Computed values

cubic Au16PtPd3U4 (P-43m) by BEEF-vdW → magnetic moment 0.43 μB/atom
hexagonal BaSi2 (P6/mmm), Eu substituting for Ba (Eu_{Ba}), 1/12 substitution by HSE → density of states within about 0.4 eV of the Fermi level 0.436 states/eV per atom, spin polarisation near the Fermi level 0.02 %, net spin moment of the cell 7.053 μB, largest spin moment on one atom 6.983 μB
PbHfS2Te2, 2D form by r²SCAN → work function 5.95 eV
BaPt2Al2 (P4/nmm), neutral Al-on-Pt antisite (5-fold site), 30-atom cell by r²SCAN → mean outward shift of the defect site's first shell of neighbours 0.168 Å, largest shift of a host atom 0.233 Å
monoclinic Ca3Sr2Ba4 (C2/m), (010) face, t_film = 9.3 Å by HISS → calculated band gap 0.00 eV
tetragonal Rh3TaTi2 (P4/mmm), neutral Ta on the Rh site (Ta_{Rh}) (next to 4 Rh, 4 Ta and 4 Ti), supercell size: 24 atoms, reference: pure elements by vdW-DF3-opt2 (remark: doubtful: it includes the strain energy of another functional's geometry) → formation energy 1.76 eV
trigonal Ag2V3SbS6 (P31m), P substituting for S (P_{S}) (3-fold site), 1/18 substitution by DFT-LDA (remark: doubtful: it includes the strain energy of another functional's geometry) → substitution energy 1.54 eV
Fe2Co3 (R-3m), (0001) surface, 4.0 Å film by GGA-PBEsol (remark: doubtful) → magnetocrystalline anisotropy (positive for an easy axis) -0.056 meV/atom, magnetocrystalline anisotropy per area of the film (positive for an easy axis) -0.334 mJ/m²
orthorhombic AlInSe3 (Cmc2_1), neutral Se on the Al site (Se_{Al}), supercell size: 30 atoms, reference: pure elements by r²SCAN+D3(BJ) → formation energy 3.81 eV
trigonal Fe2SrO6 (P-31m) by r²SCAN (remark: not the ground state) → elastic constant C33 140.1 GPa, elastic constant C44 45.14 GPa, highest zone-centre vibration of the computed cell 691.5 cm⁻¹, largest spin moment on one atom 2.470 μB, Poisson's ratio (Hill average) 0.311, longitudinal speed of sound in a polycrystal 6.435 km/s
tetragonal Ag3Pt (I4/mmm), (100) face, t_film = 4.0 Å by HSE12s+SOC → work function 4.46 eV
orthorhombic PtRh2 (Pnma) by r²SCAN → density of states within about 0.4 eV of the Fermi level 1.513 states/eV per atom